An In atom (neighbours O at 2.09, 2.11, 2.16, 2.16 and 2.44 Å; nearest metal Ga at 3.24 Å; 2.3 Å from the defect) at an O vacancy with one H 3.4 Å away (charge 0; as H on metal; the missing O was bonded to 2 In and 2 Ga; the metals nearest to the vacant site are In at 2.2 Å, In at 2.3 Å, Zn at 2.4 Å, In at 2.7 Å and Ga at 3.2 Å) in a-In–Ga–Zn–O with cation ratio In:Ga:Zn = 2:3:1 was studied in HSE06 on r2SCAN geometries (remark: not checked against measurements; a learned potential made the glass; this method's Ga and In couplings were 30 to 70% too small in two measured radicals; the isotropic part lacks core polarization; this form is never the stable one in HSE06), where its isotropic hyperfine constant A<sub>iso</sub> of ¹¹⁵In equals 1524 MHz, its smallest-magnitude principal value of the ¹¹⁵In hyperfine tensor equals 1499 MHz, its ¹¹⁵In A-tensor principal value (middle by absolute value) equals 1501 MHz and its ¹¹⁵In A-tensor principal value (largest by absolute value) equals 1572 MHz.
An ordered monolayer of the amine C6H7N (R-NH2 → RNH2*, R = phenyl) on clean monoclinic ZrO<sub>2</sub>(001) (3.73 molecules per nm², 1 per cell) was studied in BEEF-vdW on rev-vdW-DF2 geometries (remark: this kind of calculation missed its lab check; such changes were mostly too negative; the surface may rebuild to a lower form), where its vacuum level shift ΔE<sub>vac</sub> on coating, excluding band bending equals -1.66 eV.
Within LAK on r2SCAN geometries, a Ga atom (neighbours O at 1.82, 1.85 and 1.90 Å; H at 1.64 Å; nearest metal Ga at 3.03 Å; 1.64 Å from the defect) at an O vacancy holding one H (charge -1; as H on metal; the missing O was bonded to 1 Ga and 2 Zn; nearest metals Ga at 1.8 Å, Zn at 1.9 Å, Zn at 2.5 Å, Ga at 2.9 Å and Zn at 3.4 Å) in a-In–Ga–Zn–O with cation ratio In:Ga:Zn = 1:3:6 (remark: such values missed their lab check; a learned potential made the glass; it may ionize in a larger cell; metals trap two of the electrons, and in HSE06 such forms are almost never as stable as charge +1) is found to have a ⁷¹Ga C_Q of 16.1 MHz and a η (EFG) of 0.56.
A rhodium-for-gold substitution in AuAl<sub>2</sub> [Fm-3m] was studied in PBEsol on r2SCAN geometries (remark: not checked against measurements), where its dissolution energy of Rh with elemental bulk Rh and Au as reference states equals -0.79 eV.
Within DFT-r2SCAN, LiF [Fm-3m] (in shear on (111) along [11-2], other stresses relaxed) (remark: not checked against measurements; approximate; only a few wavevectors were tested) is found to have a true stress at the onset of the first instability (soft phonon mode) of 8.90 GPa and a γ<sub>eng</sub> at first instability of 17.9 %.
Within harmonic transition-state theory on RPBE//rev-vdW-DF2, the reaction Cu(Me-amd)* → Cu* + Me-amd* on Al/Cu-terminated η2-CuAl(001) (axes b < c < a) (Me-amd: N,N'-dimethylacetamidinate) is found to have a 200 °C forward rate constant, log10(k/s⁻¹) of 9.2, a 300 °C forward rate constant, log10(k/s⁻¹) of 9.8, a 400 °C forward rate constant, log10(k/s⁻¹) of 10.2, a lg(k<sub>rev</sub>/s⁻¹) at 300 °C, site-normalised, unit coverages of 5.1 and a log10 of the reactive sticking probability at 300 °C of 0.0.
polar orthorhombic (Pca21) ZrO<sub>2</sub> with Ba on 3.12% of the cation sites and Mo on 3.12% of the cation sites (stress-free, one quasi-random Zr30BaMoO64 cell, single domain, axis 1 the long one and 3 along the polarization as counted from fluorite) was studied in DFT (LDA) (remark: not checked against measurements), where its elastic constant C<sub>44</sub> equals 81 GPa, its elastic constant C<sub>55</sub> equals 84 GPa and its elastic constant C<sub>66</sub> equals 117 GPa.
Si migration by the vacancy mechanism in NbC [Fm-3m] (on C's site, paired with a vacancy of C) was studied in RPBE on r2SCAN geometries (remark: not checked against measurements; the ideal crystal is unstable in this method; activation energies built on it missed their lab check), where its 3D migration barrier equals 2.26 eV and its maximum saddle-point energy of the dopant-moving jumps, with the lowest dopant–vacancy pair as zero equals 2.26 eV.
The reaction Sn(tfac)2* + 2 F* → Sn vacancy + SnF2(tfac)2(g) (tfac = trifluoroacetylacetonate) at a top Sn atom (originally bonded to 5 O and 1 F) on fluorinated rutile SnO2(110), with 9.3 F per nm² (1.29 nm² cell) was studied in ωB97M-V//r2SCAN+rVV10 (remark: not checked against measurements; a state may be metastable; sensitive to the slab's thickness), where its desorption energy (E<sub>des</sub>) of the etch product equals 3.07 eV.
A vacancy of Al next to interstitial H in zinc-blende AlAs [F-43m] (charge -2, atom: As with 1 H at 1.51 Å and 3 Al at 2.46 Å, 1.5 Å from the defect) was studied in DFT-r2SCAN, where its ground-state Bader charge of As equals -1.23 e and its Δq<sub>Bader</sub>(As) relative to the pristine bulk equals 0.76 e.
diffusion of the pair of substitutional W and a vacancy on Si sites along the Σ5 (310)[001] symmetric tilt grain boundary in fluorite NiSi2 was studied in DFT-r2SCAN (remark: not checked against measurements; the defect's lowest form includes an antisite, and might come apart; a lower path may exist), where its diffusion barrier along [001] equals 2.14 eV, its diffusion barrier along [1-30] equals 2.59 eV, its excess migration barrier over bulk for the easiest direction equals -0.34 eV and its migration barrier in the easiest direction minus the bulk's, plus the segregation energy equals -0.68 eV.
Within DFT-r2SCAN, a Ga atom (bonded to 4 O; 3.21 Å from the defect) at interstitial H (charge -1; as a hydroxyl; nearest metals Ga at 2.5 Å, Ga at 2.6 Å, Ga at 2.8 Å, Ga at 3.0 Å and Ga at 3.2 Å) in amorphous In-Ga oxide (In:Ga = 1:5) (remark: such values missed their lab check; a learned potential made the glass; metals trap two of the electrons, and in HSE06 such forms are almost never as stable as charge +1; includes a lasting rearrangement of the glass) is found to have a ⁷¹Ga C_Q of -17.9 MHz and a η (EFG) of 0.33.